Computed values

formula; symmetry; case; theory; remark; result
KAuGe2; P4/mmm; -; GGA-PBEsol; -; atomic volume 42.9 Å^3/atom
CsCl-type iron monosilicide; -; under biaxial strain of +2% in the (110) plane, other dimensions fixed; r²SCAN; doubtful: the average over energy may be far from the value at the Fermi level itself, and can even change the other way; near-Fermi-level density of states (DOS, window half-width ≈ 0.2 eV) 0.279 states/eV per atom